Computed values

Crystal	Space group	Functional	VRH shear modulus G [GPa]	Young's modulus E in the Hill approximation [GPa]	Elastic stiffness c11 [GPa]	Elastic stiffness c12 [GPa]	Elastic stiffness c13 [GPa]
Sc₃InN₄	R3m	DFT (r2SCAN)	48.73	131.6	234.1	114.7	94.81